Computed values

trigonal NbLiO3, neutral vacant lithium site (Va_{Li}), relative to the pure elements, supercell of 40 atoms | LDA (remark: doubtful: it includes the strain energy of another functional's geometry) | defect formation energy: 5.51 eV
La2Si3O9 (P6_3/m, No. 176), neutral native oxygen interstitial (O_{i}), relative to the pure elements, supercell of 28 atoms | GGA-PBE (remark: doubtful: it includes the strain energy of another functional's geometry) | defect formation energy: 1.46 eV
NbSe2, neutral vacant niobium site (Va_{Nb}) in a sheet, 36-atom simulation cell, Nb-rich chemical potentials | GGA-PBE (remark: doubtful: it includes the strain energy of another functional's geometry) | defect formation energy: 3.79 eV
GaInSc2O6 (R3, No. 146), neutral vacant gallium site (Va_{Ga}), relative to the pure elements, supercell of 40 atoms | GGA-PBEsol | defect formation energy: 9.47 eV
β-Si3N4 (P63/m), neutral N vacancy (site 2 of 2), 28-atom cell, Si-rich | PET-OMat-S (machine-learned potential) | defect formation energy: 2.69 eV
Na2Zn2O3 (P21/c), neutral Zn vacancy, 28-atom cell, from the pure elements | PBEsol+D3(BJ) (remark: doubtful: it includes the strain energy of another functional's geometry) | defect formation energy: 5.34 eV
WMo2ReSe8 (Pmm2), neutral Re-on-Mo antisite (site 1 of 2), 24-atom cell, from the pure elements | PBE+D3(BJ) | defect formation energy: 1.64 eV
Cd5S2Se2Te (I-4m2, No. 119), neutral vacant selenium site (Va_{Se}), relative to the pure elements, supercell of 30 atoms | AM05 (remark: doubtful: it includes the strain energy of another functional's geometry) | defect formation energy: 2.50 eV
MgCd3Se4 (R-3m, No. 166), neutral native magnesium interstitial (Mg_{i}), relative to the pure elements, supercell of 32 atoms | r²SCAN | defect formation energy: 0.54 eV
Cu2SeTe (Pmm2, No. 25), neutral vacant selenium site (Va_{Se}), relative to the pure elements, supercell of 32 atoms | r2SCAN+D3(BJ) | defect formation energy: 1.03 eV
MgHgF4 (Cmmm), neutral Hg-on-Mg antisite, under -0.8% of biaxial strain in the (100) plane ({110} on the underlying tetragonal axes), 24-atom cell, from the pure elements | PBE+D3(BJ) (remark: doubtful: it includes the strain energy of another functional's geometry) | defect formation energy: 6.29 eV
Hf2Te3S3, neutral tellurium-on-sulfur antisite (Te_{S}) (site 3 of 3) in a sheet, +1% equibiaxial in-plane strain on a 32-atom cell, with the pure elements as reservoirs | GGA-PBEsol | defect formation energy: 0.90 eV
K2GeAs2 (Ibam, No. 72), neutral vacant arsenic site (Va_{As}), relative to the pure elements, supercell of 30 atoms | GGA-PBE (remark: doubtful: it includes the strain energy of another functional's geometry) | defect formation energy: 1.30 eV
PdSeS (P2_1/c, No. 14), neutral vacant palladium site (Va_{Pd}) (site 1 of 2), relative to the pure elements, supercell of 24 atoms | MACE-MPA-0 (machine-learned potential) (remark: doubtful: it relaxed to a cell whose proportions differ from the given one's by over 8%) | defect formation energy: 1.70 eV
C49 HfSi2 (Cmcm, No. 63), neutral carbon interstitial (C_{i}), 30-atom simulation cell, Hf-rich chemical potentials | GGA-PBEsol | defect formation energy: 2.59 eV
VZrSi (P4/nmm, No. 129), neutral vacant silicon site (Va_{Si}), relative to the pure elements, supercell of 24 atoms | PET-MAD-S 1.6 (machine-learned potential) | defect formation energy: 3.80 eV